Simulation summary

LAK ΔSCF on r2SCAN geometries gives an O atom (neighbours Ga at 1.89 Å (which has 6 O), In at 2.11 Å (5 O), In at 2.26 Å (4 O); 2.88 Å from the defect) at an O vacancy (charge 0; the missing O was bonded to 2 In and 1 Ga; nearest metals Ga at 1.7 Å, In at 1.9 Å, In at 2.7 Å, In at 3.5 Å and In at 3.6 Å) in amorphous InGaZnO4 (remark: not checked against measurements; a learned potential made the glass) a ΔBE(O 1s) relative to the O mean in the defect-free film of -1.24 eV.
r2SCAN ΔSCF on HSE06 geometries gives an O atom (bonded to 2 Si at 1.56 to 1.83 Å with an angle of 173°; 3.6 Å from the defect's centre; 3.5 Å into the amorphous SiO2 from the interface) at an O dangling bond (backed by one Si) (charge -1; 5.8 Å into the amorphous SiO2 from the interface) in a stack of SiO2-covered Si(110) (remark: atoms' shifts narrowly missed their lab check; one small model of the interface; atoms move off their sites) an O 1s binding energy shift relative to the average inside the defect-free amorphous SiO2 of -2.55 eV.